## hexagonal Hf2Co12Si7 (No. 174), platinum-for-cobalt substitution (4-fold site), sublattice concentration 1/24
PBEsol results
substitution energy: -0.08 eV

## hexagonal NaGeSb (No. 186)
PBEsol results
bulk modulus: 30 GPa

## trigonal Nb8Co12GaSiGe2 (No. 156)
r2SCAN results
density of states within about 0.4 eV of the Fermi level: 1.098 states/eV per atom
energy of mixing from Nb4Co6SiGe and Nb4Co6GaGe in the P-6m2 structure: -0.238 meV/atom

## cubic NiAl7 (No. 225), silicon-for-aluminum substitution (next to 12 Al), sublattice concentration 1/28
HSE12s results
density of states within about 0.4 eV of the Fermi level: 0.346 states/eV per atom

## trigonal Ba3ScNb2O9 (No. 164)
optB86b-vdW results
density of states within about 0.4 eV of the Fermi level: 0.207 states/eV per atom

## Y5Te, (110)-oriented film, approx. thickness 13 Å, Sc instead of the outermost Y
r2SCAN results
calculated band gap: 0.00 eV

## tetragonal TiNi2Al5(100) surface (No. 139), 9.8 Å thick film
HSE06 results
calculated band gap: 0.00 eV

## La3IrNi2Zn3 (P-62m)
PBEsol results
density of states within about 0.2 eV of the Fermi level: 0.646 states/eV per atom
shear modulus (Hill average): 31.57 GPa
Young's modulus (Hill average): 84.23 GPa
elastic constant C11: 114.2 GPa
elastic constant C12: 56.01 GPa
elastic constant C13: 75.30 GPa

## monoclinic SrIr5Zn7 (No. 5), neutral vacancy on the iridium sublattice (next to 4 Ir and 6 Zn), 26-atom supercell, referenced to the pure elements
vdW-DF results
remark: doubtful: it includes the strain energy of another functional's geometry
defect formation energy: 1.26 eV

## tetragonal Ni2AgSi(110) surface (No. 123), 3.9 Å thick film
r2SCAN results
mean distance to the nearest neighbour: 2.409 Å
distance between the film's outermost nuclei: 2.169 Å
shortest distance between two atoms: 2.304 Å

## trigonal TiTaW (No. 156), hafnium-for-tantalum substitution, sublattice concentration 1/9
r2SCAN results
substitution energy: 0.51 eV

## orthorhombic YPt2Ge2 (No. 67), zinc-for-germanium substitution (4-fold site), sublattice concentration 1/12
PBEsol results
density of states within about 0.4 eV of the Fermi level: 0.490 states/eV per atom